Simulation summary

[GGA-PBEsol] ordered Ta₀.₅Nb₀.₅Co₄Al [P3m1, No. 156], neutral Al vacancy (next to 3 Al, 12 Co and 1 Nb), 36-atom cell, from the pure elements: defect formation enthalpy ΔHf = 2.79 eV
[r²SCAN] Ti3Hf2C2N3 [Imm2], neutral C vacancy (next to 2 Hf and 4 Ti), 50-atom cell, from the pure elements: defect formation enthalpy ΔHf = 1.58 eV
[r2SCAN+SOC] HfPdSi [Pnma, No. 62]: calculated HOMO-LUMO gap = 0.000 eV
[GGA-PBEsol] (110)-oriented Ta₃MoN₄ surface [P2/m, No. 10], 7.5 Å film: γ_surf = 2.47 J/m²
[HSE] (100)-oriented CaMgP surface [I4/mmm, No. 139], 8.2 Å film: ionization potential (IP) = 3.25 eV
[HSE] (101̄0)-oriented Y₃RuAl₃Sn₂ surface [P6̄2m, No. 189], 12.4 Å film: work function φ = 3.23 eV
[LAK] CaSO [Imm2, No. 44] (remark: doubtful: the cell and its end members may not have kept one structure): energy of mixing ΔE_mix (reference states: CaO₂ and CaS₂, both in space group Immm) = -87.89 meV/atom
[HISS] (100)-oriented CdCoOS surface [P4/nmm, No. 129], 11.2 Å film (remark: doubtful: the run may have ended in a false, metastable or unconverged electronic or spin state): calculated band gap = 0.00 eV
[rev-vdW-DF2] (101)-oriented Nb₄Sn₃ surface [I4/mmm, No. 139], 10.6 Å film: work function φ = 3.88 eV
[r²SCAN] (110)-oriented Sc₃Co₂Pd surface [P4/mmm, No. 123], 4.4 Å film: γ_surf = 1.66 J/m²
[LDA] RhAsP [P2₁/c, No. 14] (remark: doubtful: it includes the strain energy of another functional's geometry): heat of formation = -0.63 eV/atom
[GGA-PBEsol] (110)-oriented ordered CoNiGe₀.₅Si₁.₅ surface [Fmm2, No. 42], 11.0 Å film: nearest-neighbor distance averaged over all atoms = 2.308 Å, slab thickness d between the centres of the outermost atoms = 9.102 Å, shortest nearest-neighbor distance = 2.224 Å
[GAM] (010)-oriented Mn₂TiS₄ surface [Cm, No. 8], 8.0 Å film (remark: doubtful: it includes the strain energy of another functional's geometry): γ_surf = -0.03 J/m²
[GGA-PBEsol] ordered Ba₀.₂₅Ca₀.₇₅Se [Imma, No. 74]: heat of formation = -1.99 eV/atom
[r²SCAN] Fr₄NaAg₃S₄ [C2/m, No. 12]: mean bond length at the Ag site for 2-fold coordination = 2.367 Å, mean bond length at the Na site for 2-fold coordination = 2.587 Å
[EAM (force field)] Zr4CoPd [P4/mcc]: C44 = 36.37 GPa, VRH Poisson's ratio = 0.411, longitudinal wave velocity of the polycrystalline aggregate = 4.625 km/s, polycrystalline transverse sound velocity = 1.799 km/s, elastic-constant Debye temperature TD = 224.9 K
[GGA-PBEsol] ordered Sn₀.₂₅Ge₀.₅Si₀.₂₅Se₀.₂₅S₁.₇₅ [P1, No. 1]: bulk elastic modulus = 20 GPa
[r²SCAN] In3NAsSb [Cm]: cell volume per atom = 25.8 Å^3/atom
[OFR2] Cu₃AsSSe₃ [Cm, No. 8], Ge atom occupying an As lattice site, 1 in 4 (remark: doubtful: it includes the strain energy of another functional's geometry): substitution energy E_sub = -1.02 eV
[HSE06+D3] ZnTe [R3̄m, No. 166]: a-axis lattice constant = 4.300 Å, c = 21.17 Å, mass density = 5.671 g/cc, nearest-neighbor distance averaged over all atoms = 2.647 Å, mean bond length at the Te site for 4-fold coordination = 2.686 Å [measured: ZnTe (F-43m): density = 5.54 g/cm³ (286 K)]
[AM05] Fe₃Pt₄Ni₂ [C2/m, No. 12]: mean density of states in a window of roughly ±0.2 eV centred on EF = 0.877 states/eV per atom, spin polarization near the Fermi level = -46.08 %, maximum local spin moment = 3.026 μB
[HSE] Nb₂CN [P6̄m2, No. 187]: mean density of states in a window of roughly ±0.4 eV centred on EF = 0.393 states/eV per atom
[r2SCAN+D4] Hg3Zn5S5Se3 [P3m1], neutral Hg vacancy (site 3 of 3), 48-atom cell, from the pure elements: defect formation enthalpy ΔHf = 1.14 eV
[HSE] SrMg3Cu [P21/m], (001) surface, 13.7 Å film: work function φ = 3.63 eV
[GGA-PBEsol] Sn3S2Se4, sheet: CBM depth below vacuum = 5.22 eV
[r²SCAN] Mg2Sc2Ag3 [R-3m], W substituting for Sc, 1 in 8: mean density of states in a window of roughly ±0.4 eV centred on EF = 0.604 states/eV per atom
[r²SCAN] (010)-oriented NiAs-type IrSn surface, 10.3 Å film: γ_surf = 1.32 J/m²
[r2SCAN+SOC] (110)-oriented V₂WRh surface [P4/mmm, No. 123], 4.3 Å film (remark: doubtful: it includes the strain energy of another functional's geometry): γ_surf = 2.60 J/m²
[MACE-MPA-0 (machine-learned potential)] V₅Pt₄Pd [P4/mmm, No. 123]: C44 = 131.4 GPa, VRH Poisson's ratio = 0.286
[HSE] WRh3 [C2/m], neutral N interstitial, 32-atom cell, Rh-rich (remark: doubtful: it includes the strain energy of another functional's geometry): defect formation enthalpy ΔHf = 1.34 eV
[r²SCAN] (110)-oriented YAuAgAl surface [F4̄3m, No. 216], 4.8 Å film: γ_surf = 1.03 J/m²
[GGA-PBEsol] Fe2RhAu [I4/mmm]: a-axis lattice constant = 3.816 Å, c = 7.404 Å, mass density = 12.68 g/cc, nearest-neighbor distance averaged over all atoms = 2.658 Å, shortest nearest-neighbor distance = 2.658 Å